When the V<sub>Mo</sub> (q = 0) defect in hexagonal moly disilicide (Mo-rich limit) is calculated with r2SCAN, the unrelaxed formation energy is 3.64 eV and the change of net moment is 0.0 μB.
We ran r2SCAN on the (001) surface of Hg(OH)F [P212121] (ending in Hg over OHF) and found that its surface energy is 0.48 J/m2.